DFT results

Compound, Space group, Method, Remark, Incompressibility [GPa], observed
Ni1 Pd1, "P-3m1, No. 164", EAM (force field), -, 149, -
HfPI, P3m1, vdW-DF2, -, 27, -
As1 B1 In1 Sb1, "Pm, No. 6", SevenNet-0 (machine-learned potential), -, 22, -
Hf1 Mg7, "Fm-3m, No. 225", PBE, -, 45, -
Si3Ge7, R3m, GFN1-xTB (tight binding), -, 73, -
Ga1 In2 Lu1 O6, "P-6m2, No. 187", MACE-MPA-0 (machine-learned potential), -, 153, -
Ge5 Si1 Ta1 W2, "Cm, No. 8", PET-MAD-S 1.6 (machine-learned potential), -, 166, -
Ru1 Si2, "Fm-3m, No. 225", PET-OMAD-S (machine-learned potential), doubtful: the cell is unstable against strain in DFT, 171, -
Ge1 La2 Mg1 O6, "P4/mmm, No. 123", MACE-MPA-0 (machine-learned potential), -, 167, -
Ag1 Co1 Cu2, "C2/m, No. 12", EAM (force field), -, 125, -
rock-salt yttrium monoselenide, "Fm-3m, No. 225", PW91, -, 80, bulk modulus 82 GPa
Ca1 O2 S1 Ti1, "P4/mmm, No. 123", PBE, -, 119, -
YP (yttrium(III) phosphide), "Fm-3m, No. 225", PBEsol, -, 92, -
Al1 Ca1 Li1 P2, "Pmmm, No. 47", PBE, -, 40, -
IrCoSi4, R-3m, MACE-MPA-0 (machine-learned potential), -, 175, -
In5AlN6, P3m1, PET-OMAD-S (machine-learned potential), -, 141, -